| crystal | space group | case | functional | remark | result |
|---|---|---|---|---|---|
| rutile titanium(IV) oxide | P42/mnm | Al-on-Ti substitution, charge +1, spin 1, about Cs symmetry, nucleus: O with 1 Al at 1.95 Å and 2 Ti at 2.15 Å, with the most spin, mean of 2 alike | DD-PBE0 on HSE06 geometries | - | ¹⁷O A_iso -20.3 MHz; uniaxial hyperfine constant b of the oxygen-17 nucleus (A∥ = a + 2b) -60.9 MHz; ¹⁷O quadrupole coupling constant -12.9 MHz; atomic spin population (Voronoi partitioning) 0.813 electrons |
| rock-salt magnesium monoxide | - | O vacancy, charge +1, spin 1/2, about Oh symmetry, nucleus: O with 6 Mg at 2.09 to 2.11 Å, 4.65 Å from the atom with the most spin, mean of 12 alike | PBEsol on HSE06 geometries | - | ¹⁷O A_iso -1.77 MHz; uniaxial hyperfine constant b of the oxygen-17 nucleus (A∥ = a + 2b) -0.14 MHz; ¹⁷O quadrupole coupling constant -0.07 MHz; atomic spin population (Voronoi partitioning) 0.001 electrons |
| monoclinic hafnium(IV) oxide | - | Cr-on-Hf substitution, charge -1, spin 3/2, about C1 symmetry, nucleus: O with 3 Hf at 2.07 to 2.12 Å, 2.75 Å from the atom with the most spin | HSE | - | ¹⁷O A_iso -3.17 MHz; uniaxial hyperfine constant b of the oxygen-17 nucleus (A∥ = a + 2b) -1.09 MHz; ¹⁷O quadrupole coupling constant 2.11 MHz; asymmetry of the EFG tensor 0.35; atomic spin population (Voronoi partitioning) 0.015 electrons; PAW-sphere s spin population of the atom 0.001 electrons |
| β-trisilicon tetranitride | P63/m | C-O pair (C_N–O_i), charge +2, spin 1/2, on the N site with 3 Si at a mean 1.73 Å, about C1 symmetry, nucleus: O with 1 C at 1.38 Å and 2 Si at 1.78 to 1.81 Å, part of the defect, 1.38 Å from the atom with the most spin | DD-PBE0 on HSE06 geometries | - | ¹⁷O A_iso -6.00 MHz; uniaxial hyperfine constant b of the oxygen-17 nucleus (A∥ = a + 2b) -9.41 MHz; ¹⁷O quadrupole coupling constant 9.30 MHz; atomic spin population (Voronoi partitioning) 0.048 electrons |
| alpha-quartz silicon(IV) oxide | - | O vacancy, charge -1, spin 1/2, about C1 symmetry, nucleus: O with 2 Si at 1.58 to 1.70 Å, 1.7 Å from the atom with the most spin | r2SCAN on HSE06 geometries | a lower, rearranged state exists; in a test radical the isotropic part was over 25% off the all-electron value | ¹⁷O A_iso -115 MHz; uniaxial hyperfine constant b of the oxygen-17 nucleus (A∥ = a + 2b) -9.81 MHz |
| InGaZnO4 | P2/m | Se on O's site, Ga and Zn ordered in rows, charge +1, spin 1/2, on the O site with 2 Ga and 2 Zn at a mean 2.03 Å, about Cs symmetry, nucleus: O with 1 Zn at 1.94 Å and 3 In at 2.17 to 2.18 Å, 2.96 Å from the atom with the most spin | PBEsol on HSE06 geometries | this charge is never the stable one | ¹⁷O A_iso -16.5 MHz; uniaxial hyperfine constant b of the oxygen-17 nucleus (A∥ = a + 2b) -12.3 MHz; ¹⁷O quadrupole coupling constant -1.20 MHz; atomic spin population (Voronoi partitioning) 0.079 electrons |
| β-gallium sesquioxide | C2/m | Ge-vacancy pair (Ge_Ga–V_Ga), charge 0, spin 1, on the Ga site with 4 O at a mean 1.84 Å and the Ga site with 4 O at a mean 1.84 Å, about C2h symmetry, nucleus: O with 4 Ga at 1.88 to 2.10 Å, 2.74 Å from the atom with the most spin, mean of 4 alike | HSE | - | ¹⁷O A_iso -2.17 MHz; uniaxial hyperfine constant b of the oxygen-17 nucleus (A∥ = a + 2b) -2.35 MHz; ¹⁷O quadrupole coupling constant -2.32 MHz; asymmetry of the EFG tensor 0.39; atomic spin population (Voronoi partitioning) 0.024 electrons; PAW-sphere s spin population of the atom 0.001 electrons |
| bixbyite In2O3 | Ia-3 | interstitial F, charge 0, spin 1/2, about C1 symmetry, nucleus: O with 3 In at 2.11 to 2.27 Å and 1 F at 2.26 Å, with the most spin | r2SCAN on HSE06 geometries | in a test radical the isotropic part was over 25% off the all-electron value | ¹⁷O A_iso -99.8 MHz; uniaxial hyperfine constant b of the oxygen-17 nucleus (A∥ = a + 2b) -121 MHz |
| HfZrO4 | Pc | La on Zr's site, polar orthorhombic phase, Hf and Zr in alternate (001) planes, charge 0, spin 1/2, about C1 symmetry, nucleus: O with 2 Zr at 2.03 to 2.18 Å and 1 Hf at 2.13 Å, 4.56 Å from the atom with the most spin | PBEsol on HSE06 geometries | a lower, rearranged state exists | ¹⁷O A_iso -1.80 MHz; uniaxial hyperfine constant b of the oxygen-17 nucleus (A∥ = a + 2b) -4.99 MHz; ¹⁷O quadrupole coupling constant 1.01 MHz; atomic spin population (Voronoi partitioning) 0.031 electrons |
| rutile tin(IV) oxide | - | Sn vacancy, charge -1, spin 1/2, about C1 symmetry, nucleus: O with 1 O at 1.31 Å and 2 Sn at 2.25 to 2.26 Å, 1.31 Å from the atom with the most spin | r2SCAN on HSE06 geometries | the state is in doubt; in a test radical the isotropic part was over 25% off the all-electron value | ¹⁷O A_iso -53.6 MHz; uniaxial hyperfine constant b of the oxygen-17 nucleus (A∥ = a + 2b) -60.3 MHz |
| hafnon (hafnium(IV) silicate) | - | H interstitial, charge 0, spin 1/2, about C2 symmetry, nucleus: O with 1 Si at 1.64 Å and 2 Hf at 2.14 to 2.21 Å, 2.04 Å from the atom with the most spin, mean of 2 alike | HSE | this charge is never the stable one | ¹⁷O A_iso -41.7 MHz; uniaxial hyperfine constant b of the oxygen-17 nucleus (A∥ = a + 2b) -10.8 MHz; atomic spin population (Voronoi partitioning) 0.061 electrons; PAW-sphere s spin population of the atom 0.005 electrons; spin-up minus spin-down p occupation in the atom's PAW sphere 0.049 electrons |
| zincite (zinc monoxide) | - | Mn-on-Zn substitution, charge +2, spin 3/2, about Cs symmetry, nucleus: O with 1 Mn at 1.82 Å and 3 Zn at 2.04 to 2.12 Å, 1.82 Å from the atom with the most spin, mean of 2 alike | r2SCAN on HSE06 geometries | in a test radical the isotropic part was over 25% off the all-electron value | ¹⁷O A_iso -14.9 MHz; uniaxial hyperfine constant b of the oxygen-17 nucleus (A∥ = a + 2b) -4.49 MHz |
| sapphire (aluminum(III) oxide) | - | Si-H pair (Si_Al–H_i), charge +1, spin 1/2, about C1 symmetry, nucleus: O with 4 Al at 1.84 to 1.98 Å and 1 H at 2.03 Å, 2.03 Å from the atom with the most spin | DD-PBE0 on HSE06 geometries | this charge is never the stable one | ¹⁷O A_iso -39.2 MHz; uniaxial hyperfine constant b of the oxygen-17 nucleus (A∥ = a + 2b) -9.01 MHz; ¹⁷O quadrupole coupling constant 2.26 MHz; atomic spin population (Voronoi partitioning) 0.048 electrons |
| cubic yttrium sesquioxide | Ia-3 | vacancy-vacancy pair (V_O–V_O), charge +1, spin 1/2, about C2 symmetry, nucleus: O with 4 Y at 2.25 to 2.36 Å, 4.72 Å from the atom with the most spin, mean of 2 alike | DD-PBE0 on HSE06 geometries | - | ¹⁷O A_iso -4.41 MHz; uniaxial hyperfine constant b of the oxygen-17 nucleus (A∥ = a + 2b) -1.13 MHz; ¹⁷O quadrupole coupling constant 0.53 MHz; atomic spin population (Voronoi partitioning) 0.020 electrons |
| monoclinic ZrO2 | P21/c | interstitial C, charge -1, spin 1/2, about C1 symmetry, nucleus: O with 4 Zr at 2.16 to 2.31 Å, 2.69 Å from the atom with the most spin | DD-PBE0 on HSE06 geometries | this charge is never the stable one | ¹⁷O A_iso -19.1 MHz; uniaxial hyperfine constant b of the oxygen-17 nucleus (A∥ = a + 2b) -5.80 MHz; ¹⁷O quadrupole coupling constant 0.87 MHz; atomic spin population (Voronoi partitioning) 0.042 electrons |
| tetragonal SrTiO3 | I4/mcm | vacancy of Sr, charge -1, spin 1/2, about C1 symmetry, nucleus: O with 2 Ti at 1.89 to 2.06 Å and 2 Sr at 2.64 to 2.74 Å, 2.71 Å from the atom with the most spin, mean of 2 alike | HSE | this charge is never the stable one; some of the distortion may be the host's own | ¹⁷O A_iso -6.32 MHz; uniaxial hyperfine constant b of the oxygen-17 nucleus (A∥ = a + 2b) -7.12 MHz; ¹⁷O quadrupole coupling constant -1.34 MHz; asymmetry of the EFG tensor 0.85; atomic spin population (Voronoi partitioning) 0.040 electrons; PAW-sphere s spin population of the atom 0.001 electrons |